Calculated properties

Within DFT-r2SCAN, Y2GeO5 [C2/c, no. 15] is found to have a B/G of 1.58, a longitudinal speed of sound of 5.64 km/s, a shear wave velocity of 3.31 km/s, an average elastic wave velocity vm of 3.67 km/s, a T_Debye of 452 K and a glass limit of κ_lat of 1.2 W m⁻¹ K⁻¹.
Within DFT-r2SCAN, Mg4ZnIn7 [P-3m1] is found to have an absorptive part of the interband relative permittivity at 3 eV of 5.9 and an absorptive part of the interband relative permittivity at 5 eV of 1.1.
Sr3Ta2O2N4 [I4/mmm, no. 139] was studied in DFT-r2SCAN, where its abs(CQ) for O equals 0.278 MHz, its highest pure quadrupole resonance frequency of oxygen equals 0.083 MHz, its electric field gradient Vzz at N equals 2.90 ×10²¹ V/m², its asymmetry parameter η of the N EFG tensor equals 0.32, its abs(CQ) for N equals 1.43 MHz and its highest pure quadrupole resonance frequency of nitrogen equals 1.19 MHz.
Ag7MnF12 [P-1, no. 2] was studied in r2SCAN+U, where its formation energy equals -1.55 eV per atom.
Within r2SCAN+rVV10, K3Bi3MnSe8 [R-3m] is found to have a formation energy of -0.81 eV per atom.
Ag2CdSiTe3S [Cm, no. 8] was studied in r2SCAN+rVV10, where its energy separation between the two highest valence bands equals 0.19 eV.
Within DFT-r2SCAN, Ti2Mn4Al3C3 [C2/c] is found to have a C46 of 0.4 GPa.
SrPt2Cd4 [P42/mnm, no. 136] was studied in DFT-r2SCAN, where its shear modulus G equals 23.9 GPa, its modulus of elasticity equals 65.3 GPa, its Poisson ratio equals 0.37, its ρ equals 10 g/cm^3, its bulk modulus (K) equals 79.4 GPa and its universal anisotropy index A^U equals 0.17.
Within DFT-r2SCAN, Sc3IrGe2 [Pnma, no. 62] is found to have an average Bader volume of Sc of 11.9 Å3, an average Bader volume of Ir of 25.6 Å3 and an average Bader volume of Ge of 27.5 Å3.
Ni3Pd2AuSe8 [R3m, no. 160] was studied in DFT-r2SCAN, where its Drude plasma energy ħΩ_p equals 2.73 eV, its root mean square (RMS) electron velocity on the Fermi surface equals 3.63 ×10⁵ m/s, its electrical resistivity times electron MFP equals 25.4 ×10⁻¹⁶ Ω m², its ωp,min equals 2.72 eV, its plasma frequency along the direction where it is highest equals 2.74 eV and its resistivity–mean free path product along the best axis equals 25.2 ×10⁻¹⁶ Ω m².
Cs3NaTi2Cl9 [C2/m, no. 12] was studied in r2SCAN+U+rVV10, where its N(EF) equals 0.19 per eV per atom.
Within DFT-r2SCAN, MgHf2CoIr2Al2 [P-4m2] is found to have a (ρλ)_max (worst transport axis) of 29.7 ×10⁻¹⁶ Ω m².
fcc Cu was studied in DFT-r2SCAN, where its absorptive part of the interband relative permittivity at 0.5 eV equals 0.00, its absorptive part of the interband relative permittivity at 0.75 eV equals 0.00, its absorptive part of the interband relative permittivity at 1 eV equals 0.00, its absorptive part of the interband relative permittivity at 1.25 eV equals 0.00, its absorptive part of the interband relative permittivity at 1.5 eV equals 0.09 and its absorptive part of the interband relative permittivity at 2 eV equals 8.2.
Within DFT-r2SCAN, Ba2NiCuN [P4/mmm] is found to have an electric field gradient Vzz at N of -2.20 ×10²¹ V/m², an asymmetry parameter η of the N EFG tensor of 0.00, an abs(CQ) for N of 1.09 MHz and a highest pure quadrupole resonance frequency of nitrogen of 0.814 MHz.
Within r2SCAN+rVV10, SrIr [R-3m, no. 166] is found to have a (ρλ)_max (worst transport axis) of 238 ×10⁻¹⁶ Ω m².
RbTlMo2O8 [P-3m1, no. 164] was studied in r2SCAN shifted to the HSE06 gap, where its absorption threshold for vertical transitions at α = 1 μm⁻¹ equals 4.85 eV, its computed E_onset − Eg equals 0.14 eV, its absorption threshold for vertical transitions at α = 10 μm⁻¹ equals 5.21 eV, its α at 589 nm (direct transitions only) equals 0.00 per μm and its η_max of an ideal 0.5 μm thick solar cell (direct transitions only) equals 0.0 %.